Simulation summary

DFT-HSE06 predicts that triclinic KAg2CeCl8 (P-1, No. 2) has a computed lowest direct bandgap of 0.48 eV.
r2SCAN+U predicts that F$_{3}$Mn$_{2}$O (Cmcm, No. 63) has a computed lowest direct bandgap of 0.70 eV.
DFT-HSE06 predicts that AlErO$_{6}$Te (P-31c, No. 163) (remark: 4f levels left out) has a computed lowest direct bandgap of 5.68 eV, a computed band-gap energy (incl. SOC) of 5.57 eV and a computed spin-orbit-corrected direct band-gap energy of 5.68 eV.
DFT-HSE06 predicts that F$_{6}$NaTlW (P-31c, No. 163) has a computed lowest direct bandgap of 1.99 eV.
DFT-HSE06 gives Ba$_{2}$F$_{2}$GeS$_{3}$ (Pnma, No. 62) a computed lowest direct bandgap of 4.02 eV and a computed band-gap energy (incl. SOC) of 3.77 eV.
DFT-HSE06 gives Au$_{2}$NiO$_{6}$Tl (C2/c, No. 15) a computed lowest direct bandgap of 1.86 eV and a computed band-gap energy (incl. SOC) of 1.56 eV.
DFT-HSE06 predicts that monoclinic Cs3Ce2AgS6 (C2/m, No. 12) has a computed lowest direct bandgap of 1.83 eV and a computed band-gap energy (incl. SOC) of 1.73 eV.
DFT-HSE06 gives Ag$_{2}$CsO$_{6}$Se$_{2}$ (P-1, No. 2) a computed lowest direct bandgap of 0.79 eV.
DFT-r2SCAN gives F$_{6}$NaRb$_{2}$Tl (Fm-3m, No. 225) a computed lowest direct bandgap of 4.41 eV and a computed band-gap energy (incl. SOC) of 4.39 eV.
DFT-HSE06 gives LiO$_{6}$ScSi$_{2}$ pyroxene (C2/c, No. 15) a computed lowest direct bandgap of 7.20 eV and a computed band-gap energy (incl. SOC) of 7.08 eV.
DFT-HSE06 gives Ag$_{2}$AsMgS$_{4}$ (I-4, No. 82) a computed lowest direct bandgap of 1.15 eV.
r2SCAN+U+rVV10 gives Cl$_{6}$GaRb$_{2}$Ti (C2/m, No. 12) a computed lowest direct bandgap of 1.83 eV.
DFT-HSE06 predicts that Na2TlMnF8 (C2/m) has a computed lowest direct bandgap of 3.70 eV and a computed band-gap energy (incl. SOC) of 3.70 eV.
DFT-HSE06 predicts that Er$_{2}$PmRb$_{3}$S$_{6}$ (C2/m, No. 12) (remark: 4f levels left out) has a computed lowest direct bandgap of 3.57 eV.
DFT-r2SCAN predicts that Cd$_{3}$LaP$_{3}$ (P6$_{3}$/mmc, No. 194) has a computed lowest direct bandgap of 1.21 eV.
DFT-HSE06 gives zircon-type BO$_{4}$Ta a computed lowest direct bandgap of 5.29 eV, a computed band-gap energy (incl. SOC) of 5.25 eV and a computed spin-orbit-corrected direct band-gap energy of 5.30 eV.